Q: What does r²SCAN give for the (110) facet of monoclinic Gd₂Ge₂O₇ (space group C2/m) (16.6-Å-thick slab)?
A: The ionization energy is 6.57 eV.

Q: What does DFT-LDA give for the (0001) facet of hexagonal RbMo₃Se₃ (space group P6₃/m) (8.9-Å-thick slab)?
A: The ionization energy is 4.75 eV.

Task: estimate the r²SCAN result for the (111) facet of vacancy-ordered double perovskite Cs₂TeBr₆ (space group Fm3̄m) (18.8-Å-thick slab).
Answer: ionization energy 6.14 eV

Q: What does GGA-PBEsol give for the (010) facet of monoclinic Cs₂BaCd₂O₄ (space group C2/m) (4.0-Å-thick slab)?
A: The ionization energy is 3.21 eV.

Task: estimate the HSE result for the (010) facet of orthorhombic TlGeI₃ (space group Pnma) (8.6-Å-thick slab).
Answer: ionization energy 6.12 eV

Task: estimate the r²SCAN result for the (010) facet of monoclinic Ca₅ZnO₆ (space group C2/m) (10.0-Å-thick slab).
Answer: ionization energy 3.51 eV

Task: estimate the r²SCAN result for the (101) facet of tetragonal KTlSe₂ (space group I4/mcm) (13.2-Å-thick slab).
Answer: ionization energy 5.15 eV

Q: What does r²SCAN give for the (110) facet of cubic NbSeI (space group F4̄3m) (9.4-Å-thick slab)?
A: The ionization energy is 4.95 eV.

Q: What does GGA-PBEsol give for a thin (001)-oriented layer of RhAsTe (thickness ≈ 12 Å, P substituted for the outermost As)?
A: The ionization energy is 4.82 eV.

Q: What does r²SCAN give for the (100) facet of tetragonal CaMgSb (space group I4/mmm) (8.8-Å-thick slab)?
A: The ionization energy is 3.66 eV.

Task: estimate the HSE12s result for the (100) facet of orthorhombic LiCaBi (space group Pnma) (15.4-Å-thick slab).
Answer: ionization energy 3.68 eV

Q: What does HSE give for the (100) surface of RbNaSe (space group P4/nmm) (12.0 Å film)?
A: The ionization energy is 4.26 eV.

Q: What does HSEsol give for the (110) facet of tetragonal NaAuC₂ (space group P4/mmm) (7.9-Å-thick slab)?
A: The ionization energy is 6.15 eV.

Task: estimate the HISS result for a 2D sheet of trigonal FePb₂C₆N₆ (space group P3̄) (layer count 1).
Answer: ionization energy 6.05 eV

Task: estimate the HSE result for the (100) facet of orthorhombic HgZn₄Te₅ (space group Imm2) (4.3-Å-thick slab).
Answer: ionization energy 5.83 eV

Task: estimate the HSE result for the (010) surface of InGa3N2Sb2 (space group Cm) (9.5 Å film).
Answer: ionization energy 4.99 eV

Q: What does DFT-LDA give for the (010) surface of MgZn2Se2Te (space group Cm) (4.2 Å film)?
A: The ionization energy is 6.05 eV.

Q: What does r2SCAN+rVV10 give for the (11-20) surface of CsAuF6 (space group R-3m) (8.1 Å film)?
A: The ionization energy is 9.19 eV.

Q: What does mTASK give for a thin (101)-oriented layer of Ra₂TeH₂ (ca. 8 Å thick, in the ordered crystal's own setting)?
A: The ionization energy is 2.14 eV.

Task: estimate the HSE result for the (010) surface of Ca2LaTaO6 (space group C2/m) (11.7 Å film).
Answer: ionization energy 6.27 eV

Q: What does rev-vdW-DF2 give for the (112̄0) facet of rhombohedral PbHfO₃ (space group R3̄) (8.5-Å-thick slab)?
A: The ionization energy is 6.17 eV.

Task: estimate the optB88-vdW result for a sheet of LuOBr (space group R-3m) (2 layers).
Answer: ionization energy 7.39 eV

Task: estimate the vdW-DF2 result for a neutral phosphorus-on-silver antisite defect in a sheet of Ag₂CdP₂S₆ (supercell of 33 atoms) (remark: doubtful).
Answer: ionization energy 5.50 eV

Q: What does r²SCAN give for the (010) facet of orthorhombic BeCd₂SeTe₂ (space group Imm2) (4.3-Å-thick slab)?
A: The ionization energy is 5.09 eV.

Task: estimate the r²SCAN result for the (110) facet of orthorhombic Sr₂ZnPAs (space group Cmc2₁) (4.1-Å-thick slab).
Answer: ionization energy 3.18 eV

Q: What does r²SCAN give for the (112̄0) facet of trigonal RbMgSbBr₆ (space group P312) (14.1-Å-thick slab)?
A: The ionization energy is 6.93 eV.

Q: What does HSE give for the (001) surface of RbLiBr2 (space group Immm) (7.7 Å film)?
A: The ionization energy is 6.93 eV.

Task: estimate the r²SCAN result for the (100) facet of orthorhombic In₅P₂AsSb₂ (space group Imm2) (4.4-Å-thick slab).
Answer: ionization energy 5.31 eV

Q: What does r2SCAN+D3(BJ) give for a 2D sheet of triclinic HgTeCl (space group P1̄) (2-layer)?
A: The ionization energy is 5.57 eV.

Task: estimate the r²SCAN result for the (112̄0) facet of hexagonal K₂AgAuTe₂ (space group P6̄m2) (7.0-Å-thick slab).
Answer: ionization energy 4.64 eV

Task: estimate the HSE06+D3 result for a 2D sheet of rhombohedral ZnPS₃ (space group R3̄) (2-layer).
Answer: ionization energy 6.77 eV

Q: What does HSEsol give for a thin (010)-oriented layer of Cs₂Se (thickness ≈ 10 Å, Rb substituted for the outermost Cs)?
A: The ionization energy is 3.46 eV.